At the r2SCAN+rVV10 level, BiSi2Sr5 [I4/mcm, #140] shows a G-modulus of 27 GPa and a modulus of elasticity in tension of 64 GPa. At the r2SCAN+U+rVV10 level, MgMo2O4 [Fd-3m, #227] shows a maximum local magnetic moment of 1.74 Bohr magnetons, a magnetic polarization J of 0.00 T and a FM stabilisation energy against the most favourable competing order of -229 meV per magnetic atom. According to GGA-PBEsol, CuPZr4 [P4/mcc, #124] has a cell volume per atom of 18.2 Å³/atom. At the r²SCAN level, CaMnF6 [R-3] (remark: the magnetic order is undecided) shows a maximum local magnetic moment of 2.43 Bohr magnetons, a magnetic polarization J of 0.32 T and a FM stabilisation energy against the most favourable competing order of 0.0 meV per magnetic atom.